Simulation summary

Within PBEsol + Landauer transport, cobalt at the symmetric [1$\bar{1}$0] tilt boundary Σ3 (112) of fcc copper (substitutional (Cu replaced), solute loading 6.39 atoms per nm²) (remark: the same calculation in r2SCAN missed its lab check on pure metals' clean boundaries; the solute hardly binds there; the solute's site lies off the boundary plane; the functionals differ widely on the added resistance; what a magnetic solute adds depends strongly on the functional; may not be converged) is found to have a specific resistance of one spin channel alone (spin up) of 0.268 fΩ m² and a specific resistance of one spin channel alone (spin down) of 1.33 fΩ m².

Mn at the Σ5 (310)[001] symmetric tilt grain boundary in fcc Ir (substituting for Ir, 1.07 solute atoms per nm²) was studied in r2SCAN + Landauer transport (remark: this method missed its lab check on pure metals' clean boundaries; what a magnetic solute adds depends strongly on the functional; may not be converged), where its specific resistance of one spin channel alone (spin up) equals 1.59 fΩ m² and its specific resistance of one spin channel alone (spin down) equals 1.57 fΩ m².